Calculated properties

Calculations on As substituting for Se (site 1 of 2) in a sheet of In2SSe2 (1 in 8) with PBEsol (remark: doubtful) yield an electron affinity of 5.37 eV.
Calculations on a neutral Si vacancy defect (site 7 of 11) in Ge5Si11 (space group No. 8) (32-atom cell) with PBEsol yield a theoretical gap between filled and empty levels of 0.000 eV.
With HSE06, we obtain for a neutral Ag vacancy defect in intermetallic Hf2AgZn2 (space group No. 127) (30-atom cell) a density of states within about 0.4 eV of the Fermi level of 0.461 states/eV per atom.
Calculations on Hf substituting for Sn in ZrSnS2Se2 (space group P-3m1) (1 in 4) with vdW-DF-cx (remark: doubtful: it includes the strain energy of another functional's geometry) yield a substitution energy of -3.14 eV.